Within HSE06, a stack of pseudomorphic Si0.5Ge0.5 on Si(001) (interface #2) (remark: this method missed its lab check) is found to have a valence band offset (VBM of Si0.5Ge0.5 less that of Si) of 0.51 eV. monolayer WS2 on a polar monolayer of α-In2Se3-type Ga2S3 (2×2 on √3×√3 cells, rotated by 30°, the polar layer strained to fit, the polar layer's dipole away from WS2, which lies on its sixfold side) was studied in HSE06 on r2SCAN+rVV10 geometries (remark: not checked against measurements), where its valence band offset (WS2's edge minus the polar layer's) equals 1.490 eV, its valence band edge of WS2 relative to the vacuum below the polar layer equals -4.544 eV, its conduction band offset (WS2's edge minus the polar layer's) equals 1.203 eV and its conduction band edge of WS2 relative to the vacuum below the polar layer equals -2.215 eV. a stack of SiO2 on relaxed Si0.5Ge0.5(001) (interface 1) was studied in HISS (remark: one small model of the interface; the alloy is an ordered stand-in; the same calculation in HSE06 missed its lab check), where its valence band offset (VBM of Si0.5Ge0.5 less that of amorphous SiO2) equals 4.83 eV and its conduction band offset (CBM of amorphous SiO2 less that of Si0.5Ge0.5) equals 2.53 eV. Within HISS, a stack of Al2O3 on In0.5Ga0.5As(110) (interface 1, the upper (110) face of In0.5Ga0.5As against Al2O3) (remark: one small model of the interface; the alloy is an ordered stand-in; the same calculation in HSE06 missed its lab check) is found to have a valence band offset (VBM of In0.5Ga0.5As less that of amorphous Al2O3) of 4.70 eV and a conduction band offset (CBM of amorphous Al2O3 less that of In0.5Ga0.5As) of 0.97 eV. Within r2SCAN, a SiO₂ layer on a Si(110) substrate (interface #1) (remark: one small model of the interface; the same calculation in HSE06 missed its lab check) is found to have a valence band offset (VBM of Si less that of amorphous SiO2) of 2.95 eV and a conduction band offset (CBM of amorphous SiO2 less that of Si) of 2.66 eV. Within optB86b-vdW, a heterostructure of monolayer WS₂ on polar monolayer CuInP₂Se₆ (commensurate 2×2 on 1×1 cell with the polar layer strained, its dipole moment away from WS₂, contact on the side without Cu) (remark: not checked against measurements) is found to have a valence band offset (WS2's edge minus the polar layer's) of -0.136 eV, a valence band edge of WS2 relative to the vacuum below the polar layer of -5.523 eV, a conduction band offset (WS2's edge minus the polar layer's) of 0.724 eV and a conduction band edge of WS2 relative to the vacuum below the polar layer of -3.627 eV. Within r2SCAN, a Si₄O₅N₂ layer on a Si(001) substrate (interface #1) (remark: one small model of the interface; the same calculation in HSE06 missed its lab check) is found to have a valence band offset (VBM of Si less that of amorphous Si4O5N2) of 2.10 eV and a conduction band offset (CBM of amorphous Si4O5N2 less that of Si) of 2.18 eV. Within rev-vdW-DF2 with spin-orbit coupling, monolayer WS2 on a polar monolayer of CuInP2S6 (2×2 on 1×1 cells, the polar layer strained to fit, the polar layer's dipole towards WS2, which lies on its side with the Cu) (remark: not checked against measurements) is found to have a valence band offset (WS2's edge minus the polar layer's) of 0.446 eV, a valence band edge of WS2 relative to the vacuum below the polar layer of -6.138 eV, a conduction band offset (WS2's edge minus the polar layer's) of 0.720 eV and a conduction band edge of WS2 relative to the vacuum below the polar layer of -4.527 eV.